DFT results

Calculations on the (201) facet of CuScSe2 (No. 12) with r2SCAN meta-GGA yield a surface energy σ of 0.34 J/m^2.
Calculations on Ca4HfN4 (No. 2) with BSE on r2SCAN yield a linear dichroism in N K-edge XAS of 1.34 Mb and a BSE core-exciton binding energy of the first N K-edge peak of -2.7 eV.